Task: estimate the HSE06 result for trigonal Ga2InScO6 in P-3m1 (-3% biaxial strain in the (10-10) plane, other dimensions held).
Answer: calculated smallest direct gap 4.499 eV

Task: estimate the PBE+D3(BJ) result for tetragonal Sn3MgO4 in P4mm (at 2 GPa).
Answer: change in volume -6.189 %